Computed values

## gas-phase reaction SiF3(dmae) → SiF3 + dmae, dmae: 2-dimethylaminoethoxo
ωB97M(2)//PBE0-D3(BJ) results
remark: not checked against measurements
bond dissociation enthalpy, ΔH_298: 547.4 kJ mol⁻¹

## the gas-phase reaction TiCl3(OEt) → TiCl3 + OEt
a collision-limit estimate on r²SCAN-D4//PBE0-D3(BJ) results
remark: not checked against measurements
log10(k∞,max/s⁻¹) at 200 °C: -25.3
log10(k∞,max/s⁻¹) at 300 °C: -17.5
log10(k∞,max/s⁻¹) at 400 °C: -12.0

## phenol adsorbed on Ru(0001), with a full layer of H in fcc hollows, 0.99 intact molecules per nm²
rev-vdW-DF2 results
remark: not checked against measurements
adsorption energy, negative when adsorption is favourable: -0.58 eV

## clean (111) surface of copper, reaction SiMe(NMe2)3 → C7H20N3Si* + H* (by C-H scission; SiMe(NMe2)3 = tris(dimethylamino)(methyl)silane), supercell area of 0.88 nm²
optB88-vdW//r²SCAN+rVV10 results
remark: r2SCAN+rVV10 missed its lab check on barriers
barrier height measured from the adsorbed state: 0.79 eV
TS energy relative to separated reactants: 0.01 eV

## beta-SiC, Zr-for-C substitution, uncharged defect, zirconium relaxed away from the ideal site, effectively an interstitial with an adjacent vacancy
DFT-r2SCAN results
minimum principal value of the onsite force-constant tensor Φii of the zirconium atom: 15.0 eV/Å²
on-site force constant of Zr along the intermediate principal axis: 33.2 eV/Å²
on-site force constant of Zr along the stiffest direction: 33.2 eV/Å²

## GaP (#216), manganese on a gallium site at an antiphase domain boundary lying on (110), after in-plane rigid-body translation from the ideal structure, charge state -1, relative to the same site in the bulk
r²SCAN (VASP) results
remark: not checked against measurements; the reference site may not be converged
E_seg (0.9 Å from the fault midplane, coordinated by 3 P + 1 Ga): 0.479 eV
relative energy of the site adjacent to 4 phosphorus atoms at a distance of 2.9 Å from the middle of the fault: -0.125 eV
relative energy of the site adjacent to 4 phosphorus atoms at a distance of 4.9 Å from the middle of the fault: 0.016 eV
relative energy of the site adjacent to 4 phosphorus atoms at a distance of 6.8 Å from the middle of the fault: -0.054 eV

## second intermediate in the aqueous cleavage of the In-O bond of In(OH)2(H2O)-OZn(OH)(H2O)2 (a cluster model of an oxide of In, Ga, Zn or Sn, such as IGZO or ITO) by H3PO4, 3 further explicit waters, etchant at 1 mol/L, a path on which the metal first binds the new group; at this point: with the bond whole and a new group other than water on the metal
ωB97M-V/SMD//B3LYP-D4 results
Wiberg index of the scissile In–O bond to the leaving group: 0.22
net atomic charge of the indium centre from intrinsic atomic orbitals: 1.57 e
IAO partial charge of the leaving oxygen atom: -0.79 e

## dissociation of adsorbed TaI into adsorbed Ta and I on Si-terminated TaSi2(10-12)
RPBE//rev-vdW-DF2 results
remark: the surface itself rearranges
barrier height from the adsorbed reactant to the transition state: 1.83 eV